Relaxed structures from a DFT study of a Ga vacancy near the interface of Al2O3 on In0.5Ga0.5As(110)

They can include metastable forms and reference structures, such as a clean host or a free molecule. Learned potentials proposed many of the starting structures, and made any amorphous part.

A periodic cell (Al60As54Ga29H4In24O90, charge +1), relaxed in r2SCAN:
261
Lattice="11.849 0 0 0 12.4576 0 0.4713 -0.3127 30.4117" pbc="T T T"
As 1.658 4.075 0.176
As 1.659 8.172 0.239
As 7.378 8.253 0.19
As 1.638 12.358 0.342
As 7.841 4.141 0.423
Ga 3.111 6.115 0.499
Ga 9.102 1.898 0.616
Ga 8.926 6.448 0.645
Ga 8.953 10.039 0.706
As 7.748 12.278 0.812
Ga 2.751 2.023 0.866
Ga 2.753 10.241 0.856
H 8.55 12.298 2.098
In 0.223 4.084 2.372
In 6.132 4.118 2.472
In 0.271 8.183 2.46
In 6.075 8.166 2.471
In 0.173 12.311 2.517
As 10.486 1.988 2.643
As 4.463 2.073 2.627
As 4.448 6.121 2.602
As 10.442 6.163 2.573
As 4.421 10.209 2.662
As 10.44 10.205 2.658
In 5.855 12.354 2.7
As 7.659 4.046 4.621
As 1.687 4.062 4.6
Ga 9.032 6.123 4.638
As 7.626 8.181 4.621
Ga 3.068 1.997 4.696
Ga 9.002 1.956 4.662
Ga 3.117 6.097 4.663
As 1.735 8.171 4.658
Ga 3.068 10.254 4.734
Ga 8.986 10.251 4.668
As 1.726 12.347 4.657
As 7.597 12.342 4.702
In 6.054 4.033 6.703
In 11.943 4.028 6.681
As 4.438 6.097 6.745
As 10.349 6.114 6.746
In 6.033 8.172 6.713
In 11.937 8.191 6.695
As 10.339 10.276 6.742
In 0.104 12.346 6.713
As 4.427 1.974 6.776
As 10.338 1.955 6.761
As 4.445 10.262 6.794
In 6.029 12.349 6.806
Ga 3.034 1.951 8.832
As 1.653 4.026 8.804
As 7.617 4.025 8.814
Ga 3.032 6.096 8.772
Ga 8.981 6.102 8.823
As 1.671 8.183 8.802
As 7.61 8.176 8.824
Ga 3.051 10.25 8.843
Ga 8.962 10.255 8.8
As 1.679 12.331 8.81
Ga 8.982 1.946 8.859
As 7.602 12.341 8.907
As 4.388 6.107 10.826
As 4.372 1.952 10.927
In 5.985 4.013 10.868
In 11.889 4.016 10.884
As 10.306 6.111 10.934
In 6.016 8.161 10.917
In 11.913 8.199 10.878
As 4.434 10.248 10.909
As 10.291 10.268 10.879
In 11.923 12.321 10.882
In 6.001 -0.112 11.002
As 10.301 1.939 10.972
Ga 2.975 6.137 12.836
As 1.655 4.048 12.948
As 1.718 12.272 12.931
Ga 2.983 1.942 12.994
As 7.496 3.979 13.002
Ga 8.869 6.033 12.988
As 1.623 8.229 12.995
As 7.584 8.158 13.022
Ga 3.146 10.238 13.021
Ga 8.979 10.24 12.979
As 7.538 -0.129 13.139
Ga 8.918 1.917 13.08
In 11.776 12.115 14.806
As 4.274 6.224 14.894
In 11.602 8.317 14.901
In 5.752 4.084 15
As 10.278 6.034 15.023
As 10.481 1.914 15.056
As 4.254 1.952 15.133
In 11.986 4.033 15.076
As 4.542 10.315 15.141
In 6.073 8.165 15.189
As 9.956 10.304 15.185
In 6.164 0.092 15.43
Ga 2.555 6.35 16.644
Ga 2.75 9.925 16.793
As 7.529 3.672 16.919
As 1.572 12.179 16.958
Ga 2.706 2.009 17.074
Ga 8.981 5.801 17.111
As 1.059 8.19 17.09
As 1.447 4.199 17.338
As 7.022 7.202 17.426
Ga 9.869 1.579 17.452
As 7.439 1.284 17.6
H 6.636 4.148 18.021
H 3.479 9.547 18.211
O 10.69 9.956 18.217
O 3.518 6.683 18.259
O 10.813 2.845 18.529
Al 11.506 11.4 18.53
O 10.658 0.445 18.838
O 3.443 1.501 18.871
O 9.926 5.494 18.854
O 5.001 4.141 19.151
Al 11.358 4.473 19.176
Al 2.225 0.157 19.356
Al 3.832 5.401 19.409
Al 3.905 8.019 19.389
O 8.1 10.011 19.43
O 5.296 9.133 19.535
Al 7.156 8.536 19.561
Al 9.868 9.307 19.588
O 8.893 7.809 19.799
O 0.904 11.279 19.777
O 6.308 11.675 19.927
Al 11.243 1.79 19.967
Al 4.053 2.764 19.982
O 2.807 4.167 20.213
Al 9.015 6.173 20.241
O 3.307 11.311 20.213
O 1.181 1.417 20.251
O 2.337 8.415 20.301
Al 4.973 10.678 20.337
Al 6.277 4.109 20.41
O 0.704 5.74 20.376
O 4.562 6.668 20.42
O 5.96 2.401 20.514
O 7.388 5.47 20.506
Al 1.958 10.146 20.554
Al 6.393 0.745 20.688
O 11.361 8.592 20.675
Al 8.24 11.201 20.698
O 11.022 3.627 20.78
O 9.996 10.708 20.837
Al 0.835 7.452 20.862
O 8.122 0.562 21.028
O 6.8 8.023 21.349
Al 1.681 4.677 21.485
Al 5.941 6.45 21.535
O 10.706 1.179 21.626
O 3.588 2.17 21.635
Al 1.902 1.842 21.797
O 9.858 5.997 21.843
O 5.447 4.64 21.874
Al 11.183 9.992 21.932
O 5.336 0.44 22.037
O 5.028 10.231 22.095
Al 9.049 1.438 22.188
Al 10.23 4.264 22.228
O 1.235 10.026 22.154
O 7.753 10.544 22.341
O 1.2 3.256 22.523
Al 6.502 9.29 22.526
O 8.783 3.179 22.577
O 2.666 5.504 22.691
O 0.618 7.104 22.686
O 1.46 0.542 22.934
Al 4.889 2.011 22.932
Al 11.514 0.446 23.023
Al 10.677 7.214 22.97
O 5.21 6.706 23.116
O 10.481 8.927 23.199
Al 4.823 11.66 23.219
Al 4.371 5.109 23.311
O 11.083 11.285 23.302
O 8.959 0.483 23.679
O 11.165 4.431 23.7
Al 1.992 9.721 23.706
O 2.919 8.242 23.838
O 6.5 2.025 23.866
Al 1.999 6.676 23.891
Al 7.995 11.414 23.893
O 4.322 3.468 23.987
O 4.141 0.789 24.104
Al 7.647 3.357 24.084
O 3.241 10.957 24.119
O 6.186 8.799 24.171
O 6.304 11.741 24.203
O 11.208 1.605 24.315
Al 0.501 3.034 24.273
Al 4.564 7.722 24.384
Al 2.406 0.589 24.454
O 6.952 4.802 24.632
O 10.166 6.749 24.596
Al 10.763 10.086 24.59
O 2.101 2.266 24.939
O 3.663 6.077 24.888
O 0.744 9.737 24.924
O 8.9 10.334 24.944
Al 6.082 0.755 25.233
Al 9.542 1.322 25.197
Al 11.273 5.384 25.234
O 8.871 2.973 25.323
O 0.955 6.437 25.378
Al 3.737 2.835 25.52
O 12.123 3.881 25.833
Al 6.598 8.56 25.883
O 2.112 -0.153 26.024
O 7.767 0.552 25.956
Al 3.356 11.044 25.954
O 7.566 7.057 26.051
Al 9.318 7.076 26.128
O 4.864 8.228 26.112
O 5.039 1.832 26.31
Al 6.891 5.359 26.267
O 4.947 11.472 26.329
O 10.808 10.352 26.381
Al 3.833 5.654 26.618
O 3.04 4.03 26.699
O 10.252 5.7 26.747
O 10.145 1.465 26.848
O 2.557 9.745 26.835
Al 0.693 9.979 26.767
Al 9.015 10.143 26.769
O 7.176 9.858 26.927
Al 9.03 3.087 27.128
O 5.421 5.485 27.079
Al 1.23 6.851 27.125
Al 1.369 3.706 27.206
O 9.485 8.406 27.275
O 2.947 6.999 27.427
O 7.776 4.346 27.459
Al 3.788 8.602 27.505
O 12.195 8.305 27.593
Al 7.944 0.382 27.715
Al 5.786 10.759 27.7
Al 1.8 0.376 27.763
O 0.983 2.023 27.8
O 0.797 5.297 27.939
O 0.542 11.514 27.952
O 9.108 11.513 27.97
Al 4.982 1.246 28.062
Al 11.124 1.898 28.225
O 6.311 -0.084 28.292
O 3.405 0.616 28.294
O 8.095 2.029 28.265
O 10.439 3.546 28.307
Al 10.906 5.243 28.329
O 4.783 9.592 28.506
Al 10.696 8.279 28.606
Al 6.988 3.355 28.817
Al 10.759 11.514 28.761
O 5.467 2.612 28.993
O 10.544 6.627 29.352
O 10.727 0.748 29.494
O 10.608 9.841 29.486
H 4.657 5.823 29.772

A periodic cell (Al60As54Ga29H4In24O90, charge -3), relaxed in r2SCAN:
261
Lattice="11.849 0 0 0 12.4576 0 0.4713 -0.3127 30.4117" pbc="T T T"
As 1.644 8.392 0.23
As 7.333 8.448 0.218
As 1.667 0.151 0.32
As 1.68 4.271 0.251
As 7.716 0.007 0.411
Ga 9.704 2.769 0.525
As 7.645 4.35 0.482
Ga 3.094 6.348 0.573
Ga 8.764 6.562 0.636
Ga 8.855 10.281 0.679
Ga 2.824 2.247 0.938
Ga 2.722 10.461 0.909
H 8.751 0.741 1.261
In 0.203 8.395 2.434
In 0.119 0.126 2.462
In 6.088 0.053 2.465
In 0.25 4.29 2.468
As 10.388 6.344 2.541
In 6.041 8.38 2.495
In 6.047 4.332 2.554
As 10.415 10.448 2.603
As 4.535 2.18 2.68
As 4.407 6.351 2.685
As 4.446 10.473 2.656
As 10.466 2.243 2.821
As 1.703 0.106 4.625
As 7.647 0.108 4.619
Ga 9.032 6.347 4.645
As 1.697 8.407 4.643
As 7.644 8.416 4.621
Ga 3.094 2.182 4.712
As 1.741 4.283 4.661
As 7.647 4.275 4.67
Ga 3.101 6.359 4.736
Ga 3.066 10.487 4.708
Ga 9.026 10.488 4.654
Ga 9.011 2.196 4.769
In 0.118 0.112 6.71
In 6.053 0.1 6.694
In 0.112 4.252 6.714
In 0.104 8.408 6.722
In 6.083 8.404 6.737
As 4.455 2.184 6.793
As 10.355 2.179 6.843
In 6.063 4.268 6.764
As 4.461 6.344 6.8
As 10.358 6.327 6.761
As 4.457 10.47 6.754
As 10.361 10.49 6.754
As 1.719 0.096 8.801
As 7.619 0.096 8.806
Ga 3.06 2.198 8.849
As 1.697 4.27 8.819
Ga 3.075 6.346 8.835
As 1.676 8.402 8.838
Ga 3.073 10.457 8.799
Ga 9.001 10.486 8.826
Ga 8.991 2.173 8.893
As 7.619 4.254 8.9
Ga 9.018 6.316 8.866
As 7.65 8.394 8.864
In 5.958 0.103 10.834
As 4.437 10.425 10.85
In 11.978 0.086 10.883
As 4.416 2.199 10.938
As 10.365 2.163 10.948
In 11.975 4.224 10.923
As 4.394 6.347 10.92
As 10.353 10.472 10.905
In 6.024 4.278 11.006
As 10.37 6.306 10.968
In 6.064 8.371 10.971
In 11.973 8.397 10.973
As 1.819 0.016 12.909
As 7.551 0.172 12.883
Ga 3.115 10.339 12.932
Ga 8.877 10.555 12.893
Ga 8.982 2.184 13.003
As 1.745 4.197 12.992
Ga 2.99 6.336 12.957
Ga 3.148 2.118 13.079
As 7.598 4.258 13.133
Ga 8.997 6.325 13.061
As 7.622 8.387 13.102
As 1.541 8.413 13.174
In 11.884 0.086 14.775
As 4.644 10.406 14.873
As 10.453 2.219 14.999
As 4.372 6.245 14.957
In 12.018 4.284 15.068
As 9.995 10.76 15.062
In 6.348 -0.019 15.209
As 4.515 2.008 15.221
As 10.341 6.325 15.179
In 6.004 4.155 15.294
In 6.1 8.239 15.305
In 11.626 8.653 15.396
Ga 2.633 6.489 16.673
Ga 3.113 10.474 16.734
As 8.459 11.766 16.776
As 1.557 -0.047 16.91
Ga 2.793 2.035 17.033
As 7.989 3.426 17.096
Ga 8.92 5.731 17.136
As 1.547 8.605 17.237
Ga 9.748 1.547 17.339
As 1.513 4.289 17.311
As 6.841 6.953 17.488
H 4.107 10.706 17.955
O 10.558 9.797 18.268
O 3.493 6.57 18.371
O 10.975 2.7 18.456
H 7.324 3.633 18.466
O 3.398 1.383 18.889
O 9.969 5.385 18.888
O 10.441 0.397 19.022
O 4.97 3.966 19.113
Al 11.383 4.337 19.12
Al 10.996 11.221 19.11
Al 2.105 0.069 19.285
Al 3.785 5.192 19.39
Al 7.062 8.289 19.541
O 5.123 8.965 19.528
O 8.031 9.76 19.532
Al 3.863 7.758 19.609
Al 9.769 9.005 19.578
O 0.793 11.156 19.736
O 8.808 7.574 19.866
O 6.282 11.533 19.926
Al 11.196 1.719 19.982
Al 4.034 2.593 19.997
O 2.773 3.98 20.227
Al 4.866 10.566 20.231
O 3.191 11.205 20.224
O 1.123 1.284 20.281
Al 6.266 3.904 20.336
Al 8.998 5.94 20.256
O 5.954 2.183 20.364
O 0.694 5.587 20.405
O 2.305 8.269 20.396
O 4.511 6.391 20.528
Al 1.869 10.024 20.504
O 7.363 5.272 20.567
O 11.292 8.419 20.672
O 10.04 10.639 20.709
Al 8.138 11.051 20.672
Al 6.341 0.573 20.76
O 10.938 3.485 20.75
Al 0.795 7.293 20.894
O 8.074 0.392 21.074
O 6.683 7.834 21.333
Al 1.653 4.5 21.488
Al 5.949 6.196 21.575
O 10.677 1.071 21.69
O 3.563 2.037 21.675
Al 1.871 1.681 21.811
O 5.431 4.36 21.869
O 9.823 5.818 21.862
Al 11.151 9.842 21.924
O 4.997 10.121 22.018
O 5.266 0.305 22.06
O 1.171 9.885 22.126
Al 9.016 1.273 22.233
Al 10.185 4.083 22.238
O 7.755 10.363 22.313
O 1.141 3.093 22.528
Al 6.435 9.15 22.468
O 8.731 3.009 22.587
O 2.629 5.328 22.69
O 0.571 6.956 22.698
O 1.41 0.39 22.955
Al 4.83 1.852 23.008
Al 10.628 7.056 22.957
Al 11.465 0.308 23.073
O 10.41 8.777 23.15
O 5.221 6.45 23.157
Al 4.764 11.493 23.214
Al 4.327 4.895 23.303
O 11.016 11.129 23.267
O 8.928 0.318 23.721
O 11.109 4.262 23.71
Al 1.969 9.546 23.671
O 2.893 8.056 23.766
O 6.449 1.836 23.893
Al 1.963 6.499 23.896
Al 7.967 11.249 23.874
O 4.272 3.301 24.046
O 4.07 0.606 24.119
Al 7.599 3.163 24.105
O 6.107 8.642 24.108
O 3.23 10.749 24.092
O 6.282 11.575 24.156
Al 0.443 2.876 24.308
O 11.173 1.426 24.395
Al 4.519 7.522 24.355
Al 2.336 0.474 24.479
O 6.931 4.632 24.61
O 10.114 6.604 24.568
Al 10.724 9.926 24.571
O 2.055 2.14 24.948
O 3.579 5.907 24.881
O 0.685 9.533 24.858
O 8.872 10.147 24.899
Al 11.226 5.239 25.238
Al 6.025 0.516 25.314
Al 9.466 1.13 25.307
O 8.822 2.796 25.335
O 0.906 6.293 25.364
Al 3.679 2.69 25.59
O 12.09 3.757 25.834
Al 6.543 8.397 25.822
Al 3.326 10.93 25.934
O 7.726 0.379 26.018
O 7.513 6.904 25.998
O 2.046 12.145 26.001
Al 9.263 6.94 26.095
O 4.834 8.013 26.071
Al 6.845 5.199 26.241
O 4.943 11.385 26.234
O 5.008 1.703 26.318
O 10.791 10.23 26.36
Al 3.758 5.486 26.617
O 2.95 3.878 26.743
O 10.226 5.617 26.729
O 2.565 9.534 26.688
Al 0.706 9.773 26.708
Al 8.943 9.987 26.72
O 7.108 9.708 26.835
O 10.047 1.322 26.961
O 5.356 5.297 27.023
Al 8.979 2.943 27.147
Al 1.176 6.687 27.12
O 9.431 8.277 27.216
Al 1.259 3.539 27.262
O 7.733 4.24 27.448
O 2.896 6.843 27.419
O 12.138 8.14 27.542
Al 3.758 8.437 27.454
Al 5.762 10.651 27.628
Al 1.712 0.205 27.847
Al 7.96 0.258 27.843
O 0.894 1.878 27.857
O 0.675 11.161 27.898
O 9.054 11.308 27.887
O 0.724 5.169 27.951
Al 4.946 1.133 28.078
O 6.247 -0.206 28.246
O 3.381 0.447 28.172
O 10.388 3.467 28.173
O 8 1.954 28.295
Al 10.824 5.138 28.33
O 4.74 9.489 28.389
Al 11.018 1.748 28.477
Al 10.802 11.224 28.534
Al 10.632 8.149 28.578
Al 6.929 3.287 28.858
O 5.401 2.513 29.012
O 10.94 0.263 29.33
O 10.448 6.53 29.33
O 10.564 9.679 29.431
H 4.654 6.054 29.849

A periodic cell (Al60As54Ga29H4In24O90, charge -3), relaxed in r2SCAN:
261
Lattice="11.849 0 0 0 12.4576 0 0.4713 -0.3127 30.4117" pbc="T T T"
As 1.696 4.255 0.242
As 1.667 8.382 0.22
As 7.341 8.444 0.216
As 1.682 0.137 0.316
As 7.718 0.002 0.424
Ga 9.719 2.773 0.529
As 7.657 4.348 0.479
Ga 3.111 6.332 0.562
Ga 8.772 6.561 0.638
Ga 8.858 10.28 0.684
Ga 2.839 2.232 0.932
Ga 2.744 10.451 0.905
H 8.76 0.736 1.265
In 0.219 8.382 2.421
In 6.105 0.039 2.489
In 0.135 0.109 2.46
In 0.264 4.271 2.46
In 6.061 4.315 2.55
As 10.406 6.33 2.532
In 6.053 8.364 2.493
As 10.427 10.433 2.596
As 4.549 2.164 2.675
As 4.422 6.333 2.673
As 4.463 10.459 2.658
As 10.48 2.223 2.821
As 1.718 0.084 4.623
As 7.662 0.084 4.647
Ga 9.054 6.326 4.639
As 1.716 8.389 4.627
As 7.662 8.393 4.613
Ga 9.043 10.466 4.65
Ga 3.109 2.159 4.705
As 1.755 4.26 4.652
As 7.673 4.251 4.653
Ga 3.113 6.336 4.722
Ga 3.084 10.469 4.71
Ga 9.033 2.17 4.778
In 0.14 0.08 6.711
In 6.075 0.076 6.736
In 0.133 4.219 6.712
In 6.083 4.238 6.736
In 0.127 8.386 6.707
In 6.092 8.375 6.722
As 10.377 10.463 6.743
As 4.473 2.157 6.783
As 4.477 6.31 6.779
As 10.386 6.301 6.751
As 4.477 10.449 6.758
As 10.379 2.146 6.855
As 1.735 0.061 8.807
Ga 3.091 2.149 8.843
As 1.717 4.222 8.819
Ga 3.091 6.303 8.813
Ga 9.034 6.295 8.846
As 1.712 8.372 8.812
As 7.662 8.364 8.84
Ga 3.104 10.435 8.811
Ga 9.012 10.456 8.81
As 7.635 0.069 8.863
Ga 9.022 2.134 8.915
As 7.657 4.217 8.854
In 11.988 0.034 10.889
As 4.441 2.133 10.933
In 6.05 4.212 10.931
In 11.956 4.199 10.897
As 4.437 6.288 10.875
As 10.381 6.29 10.95
In 11.984 8.39 10.919
As 4.497 10.406 10.858
As 10.351 10.44 10.876
In 6.046 0.064 10.963
As 10.373 2.117 10.995
In 6.088 8.326 10.954
As 1.782 -0.031 12.945
Ga 3.013 6.314 12.884
Ga 3.199 10.379 12.943
Ga 3.055 2.101 12.998
As 1.718 4.195 12.962
Ga 9.001 6.258 13.044
As 1.659 8.394 13.048
Ga 9.061 10.433 12.997
As 7.633 0.056 13.057
Ga 8.98 2.11 13.068
As 7.606 4.196 13.056
As 7.662 8.333 13.066
In 11.826 12.255 14.823
As 4.333 6.356 14.914
As 10.52 2.049 15.048
In 5.832 4.24 15.037
As 4.715 10.484 14.95
As 4.353 2.109 15.123
In 12.029 4.164 15.072
As 10.419 6.241 15.119
In 11.79 8.576 15.146
As 10.017 10.455 15.195
In 6.243 0.234 15.304
In 6.154 8.284 15.251
Ga 2.627 6.501 16.675
Ga 3.125 10.429 16.772
As 1.587 -0.063 16.919
As 7.596 3.677 16.948
Ga 2.756 2.055 17.033
Ga 9.008 5.88 17.104
As 1.509 8.585 17.197
As 1.505 4.3 17.328
Ga 9.918 1.557 17.414
As 6.896 7.02 17.452
As 7.494 1.271 17.553
H 4.1 10.655 18.011
H 6.777 4.143 18.113
O 10.546 9.809 18.26
O 3.522 6.557 18.357
O 10.942 2.752 18.505
O 10.534 0.398 18.934
O 3.403 1.394 18.9
O 9.948 5.394 18.872
Al 11.028 11.206 19.096
O 4.956 3.969 19.176
Al 11.397 4.392 19.153
Al 2.118 0.07 19.289
Al 3.766 5.197 19.411
Al 7.065 8.309 19.543
O 5.138 8.956 19.529
O 8.04 9.781 19.504
Al 3.859 7.765 19.587
Al 9.766 9.018 19.568
O 0.805 11.157 19.752
O 8.804 7.588 19.879
O 6.288 11.504 19.945
Al 11.21 1.733 20.002
Al 4.013 2.597 20.024
O 2.749 3.989 20.247
Al 4.865 10.556 20.243
O 3.198 11.212 20.248
O 1.124 1.292 20.286
Al 8.98 5.949 20.255
Al 6.232 3.928 20.421
O 0.681 5.605 20.403
O 2.3 8.28 20.378
O 5.926 2.228 20.502
O 4.489 6.41 20.539
Al 1.879 10.033 20.523
O 7.352 5.277 20.558
Al 6.342 0.585 20.707
O 11.285 8.434 20.668
O 10.042 10.664 20.7
Al 8.125 11.053 20.675
O 10.96 3.51 20.774
Al 0.789 7.314 20.894
O 8.069 0.392 21.071
O 6.686 7.847 21.34
Al 1.633 4.512 21.51
Al 5.92 6.234 21.595
O 10.659 1.069 21.67
O 3.545 2.039 21.691
Al 1.86 1.686 21.824
O 5.422 4.423 21.919
O 9.813 5.828 21.859
Al 11.142 9.854 21.92
O 5.27 0.296 22.033
O 4.987 10.108 22.029
O 1.166 9.881 22.133
Al 8.996 1.281 22.23
Al 10.177 4.097 22.251
O 7.757 10.358 22.315
O 1.131 3.098 22.541
Al 6.433 9.155 22.486
O 8.726 3.02 22.587
O 2.615 5.339 22.707
O 0.563 6.965 22.695
O 1.395 0.391 22.957
Al 4.843 1.85 22.987
Al 10.619 7.066 22.959
Al 11.449 0.317 23.07
O 10.403 8.787 23.146
O 5.198 6.493 23.174
Al 4.764 11.503 23.2
Al 4.317 4.922 23.34
O 11.01 11.136 23.265
O 8.928 0.323 23.717
O 11.104 4.276 23.718
Al 1.96 9.561 23.681
O 2.88 8.071 23.785
O 6.452 1.839 23.886
Al 1.952 6.515 23.905
Al 7.965 11.254 23.872
O 4.274 3.307 24.042
O 4.075 0.611 24.105
Al 7.59 3.173 24.11
O 6.106 8.661 24.128
O 3.221 10.765 24.093
O 6.28 11.582 24.149
Al 0.44 2.882 24.315
O 11.16 1.441 24.385
Al 4.506 7.551 24.378
Al 2.341 0.471 24.473
O 6.923 4.643 24.615
O 10.109 6.615 24.571
Al 10.717 9.934 24.572
O 2.054 2.139 24.944
O 3.574 5.918 24.896
O 0.675 9.544 24.862
O 8.866 10.155 24.902
Al 11.224 5.249 25.244
Al 6.019 0.519 25.309
Al 9.458 1.138 25.305
O 8.816 2.805 25.335
O 0.898 6.306 25.371
Al 3.677 2.693 25.582
O 12.093 3.766 25.837
Al 6.541 8.406 25.839
Al 3.326 10.937 25.938
O 7.724 0.384 26.014
O 7.509 6.912 26.006
O 2.048 12.153 26.002
Al 9.26 6.949 26.1
O 4.83 8.03 26.09
Al 6.842 5.208 26.248
O 4.944 11.39 26.233
O 5.006 1.707 26.313
O 10.784 10.238 26.361
Al 3.754 5.491 26.631
O 2.951 3.88 26.742
O 10.223 5.625 26.732
O 2.56 9.543 26.693
Al 0.699 9.783 26.712
Al 8.942 9.997 26.725
O 7.107 9.718 26.849
O 10.048 1.33 26.956
O 5.355 5.309 27.031
Al 8.978 2.95 27.147
Al 1.173 6.697 27.128
O 9.429 8.285 27.22
Al 1.262 3.546 27.268
O 7.732 4.245 27.449
O 2.892 6.851 27.427
O 12.135 8.15 27.546
Al 3.749 8.45 27.473
Al 5.759 10.662 27.634
Al 1.712 0.213 27.846
Al 7.957 0.265 27.84
O 0.894 1.883 27.855
O 0.669 11.174 27.897
O 9.053 11.319 27.891
O 0.723 5.176 27.954
Al 4.946 1.144 28.075
O 6.246 -0.195 28.246
O 3.381 0.456 28.168
O 10.387 3.473 28.172
O 8.002 1.959 28.295
Al 10.823 5.144 28.332
O 4.732 9.508 28.401
Al 11.018 1.755 28.475
Al 10.799 11.235 28.541
Al 10.629 8.157 28.581
Al 6.933 3.293 28.862
O 5.402 2.523 29.008
O 10.937 0.275 29.334
O 10.452 6.537 29.331
O 10.565 9.687 29.432
H 4.668 6.039 29.835
